[rev-vdW-DF2] the reaction (CH3)2NNH2* → N(CH3)2* + NH2* on Mo(110) precovered with 2.3 acac per nm², 1.75 nm² cell, acac: acetylacetonate (remark: this method missed its lab check on clean surfaces' barriers; the layer has a lower arrangement that the search missed; any barrier to entering the layer is left out): transition-state level on the energy profile, with the gas-phase reactant as zero = -0.75 eV
[r²SCAN+rVV10//rev-vdW-DF2] reaction Ru(cymene)(tmm)* → Ru(CH2C(CH)CH2)(cymene)* + H* on Ru(0001) precovered with 7.5 NH per nm², 1.59 nm² cell, cymene: p-cymene, tmm: trimethylenemethane (remark: the same calculation in rev-vdW-DF2 missed its lab check on clean surfaces' barriers; the layer has a lower arrangement that the search missed; any barrier to entering the layer is left out): transition-state level on the energy profile, with the gas-phase reactant as zero = -0.41 eV
[RPBE//rev-vdW-DF2] the reaction chd* → cyclo[CH2CHCHCHCHCH]* + H* on Rh(111) precovered with 11.9 H per nm², 1.01 nm² cell, chd: 1,3-cyclohexadiene (remark: any barrier to entering the layer is left out): transition-state level on the energy profile, with the gas-phase reactant as zero = 0.43 eV
[r²SCAN+rVV10//rev-vdW-DF2] elementary step IrF6* → IrF5* + F* on CO-covered Ir(211) with 7.3 preadsorbed CO per nm², simulation cell of 1.09 nm² in the surface plane (remark: the same calculation in rev-vdW-DF2 missed its lab check on clean surfaces' barriers; the layer has a lower arrangement that the search missed; the barrier may be too high, as the path starts above the reactants' lowest state; the layer rearranges into a higher form than its reference, and a lower one may exist; any barrier to entering the layer is left out): transition-state level on the energy profile, with the gas-phase reactant as zero = -2.38 eV
[optB88-vdW//rev-vdW-DF2] H elimination from adsorbed AlH(CH3)2 to adsorbed Al(CH3)2 on Al-terminated RuAl(100) carrying 3.1 Cp/nm², simulation cell of 1.61 nm² in the surface plane (remark: the same calculation in rev-vdW-DF2 missed its lab check on clean surfaces' barriers; any barrier to entering the layer is left out): transition-state level on the energy profile, with the gas-phase reactant as zero = -0.10 eV
[r²SCAN+rVV10//rev-vdW-DF2] bond scission SiHCl3* → SiHCl2* + Cl* on Ni/Si-terminated NiSi(111) bearing 1.9 coadsorbed dimethylaminopropoxide (dmap) per nm², 1.54 nm² cell, dmap: 1-dimethylamino-2-propoxide (remark: the same calculation in rev-vdW-DF2 missed its lab check on clean surfaces' barriers; the layer has a lower arrangement that the search missed; any barrier to entering the layer is left out; the saddle is mainly another motion than the bond's breaking): transition-state level on the energy profile, with the gas-phase reactant as zero = 0.06 eV
[r²SCAN+rVV10//rev-vdW-DF2] Si2Cl6* → SiCl2SiCl3* + Cl* on the Si-terminated NbSi2(10-12) surface with 3.9 CH3O/nm² preadsorbed, simulation cell of 1.53 nm² in the surface plane (remark: the same calculation in rev-vdW-DF2 missed its lab check on clean surfaces' barriers; the layer rearranges into a higher form than its reference, and a lower one may exist; any barrier to entering the layer is left out): transition-state level on the energy profile, with the gas-phase reactant as zero = -0.08 eV
[r²SCAN+rVV10//rev-vdW-DF2] splitting of surface-bound Si3H8 into adsorbed SiH3SiHSiH3 and one hydrogen adatom on the silicon-terminated (112) face of tetragonal MoSi2 precovered with 6.5 bromine atoms per square nanometer, simulation cell of 1.24 nm² in the surface plane (remark: the same calculation in rev-vdW-DF2 missed its lab check on clean surfaces' barriers; the layer has a lower arrangement that the search missed; the surface itself rearranges; the layer rearranges into a higher form than its reference, and a lower one may exist): transition-state level on the energy profile, with the gas-phase reactant as zero = 0.74 eV, transition-state destabilization relative to the clean surface, both energies referenced to the gas (positive = less stable) = 0.94 eV